First-principles data

- Cs2CuAlCl5F (space group P-1): HSE06 cell volume per atom 37.2 Å^3/atom
- triclinic RbGa3F8 (space group P-1, no. 2): HSE06 theoretical direct gap Eg^dir 6.76 eV, theoretical band gap with SOC 6.69 eV
- Ba3SrC6 (space group Pm): r2SCAN+rVV10 shear modulus 16 GPa, elastic modulus (E) 44 GPa
- triclinic Sc17Ti4Ta4C21 (space group P-1, no. 2): r²SCAN (remark: the magnetic order is undecided) magnetic moment per atom 0.07 μB/atom
- HgBeF4 (space group Cmcm): r²SCAN compression modulus 79 GPa
- perovskite-type CeRh3B: r²SCAN E_form -0.80 eV atom⁻¹
- cubic MgPd2Pb (space group Fm-3m, no. 225): r²SCAN magnetic moment per atom 0.00 μB/atom
- monoclinic Y2SeS2 (space group C2/c, no. 15): r2SCAN+rVV10 density 4.06 g/cm^3, energy relative to competing phases 35 meV per atom, E_coh 5.82 eV atom⁻¹
- cubic PaAl3 (space group Pm-3m, no. 221): derived from r2SCAN, and from the RPA on the lowest face (on RPBE's orbitals, with r2SCAN's relaxation) product of shear modulus and interatomic spacing divided by the surface energy in the random phase approximation 11.9
- orthorhombic LuBeAlO4 (space group Pnma, no. 62): r²SCAN magnetic moment per atom 0.00 μB/atom
- monoclinic ScNbFeAl3 (space group Cm, no. 8), (20-1) surface plane: r²SCAN surface formation energy 1.74 J/m2
- orthorhombic Co4Zn2N (space group Cmmm, no. 65): r²SCAN cell volume per atom 10.7 Å^3/atom
- monoclinic Ba2SiTe2S2 (space group P2_1/m, no. 11): r2SCAN+rVV10 E_form -1.63 eV atom⁻¹
- zinc-blende boron phosphide: the study of doping limits (r2SCAN, against HSE06's band edges) lowest Fermi level attainable by p-type doping, referenced to the VBM -0.94 eV, n-type Fermi-level pinning position below the conduction band edge -1.01 eV, max(n-type doping limit below CBM, p-type doping limit above VBM) -0.94 eV
- orthorhombic calcium tetraborate (CaB4O7) (space group Pnma, no. 62): r²SCAN magnetic moment per atom 0.00 μB/atom
- rhombohedral AlGe14Si (space group R3m, no. 160): r²SCAN density 4.88 g/cm^3, energy relative to competing phases 30 meV per atom, E_coh 3.88 eV atom⁻¹, density of states at the Fermi energy 0.20 per eV per atom